r2SCAN+rVV10 shifted to the HSE06 gap gives NaTlMgCl6 (P-31c) a refractive index at 589 nm (across c) of 1.89 and a refractive index at 589 nm (along c) of 1.84. hybrid DFT (HSE06) predicts that Cs2Rb3KF6 (C2/m) has a calculated least direct gap of 7.61 eV and a calculated band gap with spin-orbit coupling of 7.42 eV. r2SCAN+U gives WSb3(PO4)6 (R3) a volume of 14.2 Å³ per atom. r2SCAN+rVV10 predicts that CsCuS4 (P-1) has a formation energy of -0.54 eV per atom.